r²SCAN predicts that tetragonal LiRhF4 [I4_1md] has a ΔH_f of -2.29 eV/atom.

r²SCAN gives trigonal LiBeGe2P [P3m1] (remark: without LO-TO splitting) a highest Γ-point phonon frequency of 539 cm⁻¹.

r²SCAN+rVV10 gives KAlTe2 [I4/mcm] a bulk modulus B of 24 GPa.

r²SCAN predicts that cubic Cs2BiReO6 [Fm-3m] has an electronic contribution to the dielectric constant of 5.99, a lowest zone-center optical phonon frequency of -128 cm⁻¹ and a wavenumber of the highest vibrational mode at the Brillouin zone center with TO–LO splitting of 810 cm⁻¹.

PBEsol predicts that tetragonal LuPd2Au [P4/mmm] has a ΔH_f of -0.90 eV/atom.

r²SCAN predicts that rhombohedral NaOsAlH6 [R3] has a ΔH_f of -0.15 eV/atom.

HSE06+D3 predicts that rhombohedral Tl2O [R-3m] has a theoretical band gap E_g of 0.90 eV.

isotropic Eliashberg theory in r²SCAN gives B2 RhBe a superconducting critical temperature T_c from the isotropic Eliashberg equations of 0.2 K.